Calculated properties

Measurements on BeTe (zinc blende, F-43m) at ambient pressure find a smallest direct gap of 4.1 eV (300 K, optical reflection). LDA predicts that zinc-blende BeTe (external pressure of 1 GPa) has a calculated lowest direct bandgap of 3.561 eV.